Simulation summary

1. K2NaNbSe4(100) surface (space group I-42m), t_film = 4.0 Å: DFT-r2SCAN IP 5.87 eV
2. B3P2As(11-20) surface (space group P3m1), t_film = 6.5 Å: DFT-r2SCAN IP 5.81 eV
3. Li2TlCl3, (010)-oriented film, approximately 8 Å thick, indexed in the ordered unit cell, with Rb on the outermost Tl sites: DFT (LDA) IP 6.12 eV
4. ordered In0.5Ga0.5As0.25Sb0.75(11-20) surface (space group P3m1), t_film = 8.8 Å: r2SCAN+D3(BJ) IP 5.01 eV